Compound & Symmetry & Method & Formation energy [eV per atom] \\
\hline
Li2Ag(CO3)2 & P-1 & DFT-r2SCAN & -1.51 \\
hexagonal Hf3Ni4Si2 & No. 189 & DFT-r2SCAN & -0.70 \\
Ca2Ni4Sn3Ge & P-4m2 & DFT-r2SCAN & -0.40 \\
orthorhombic Sr3GeS4 & No. 31 & r²SCAN+rVV10 & -1.91 \\